Computed values

Compound & Theory & Shear modulus (isotropic average) [GPa] & Aggregate Young's modulus [GPa] & Isotropic Poisson's ratio & Elastic tensor component C$_{11}$ [GPa] & Elastic tensor component C$_{12}$ [GPa] & Elastic tensor component C$_{13}$ [GPa] \\
\hline
pyrochlore ytterbium titanate & PBE0 & 114 & 290 & 0.271 & 382 & 126 & 126 \\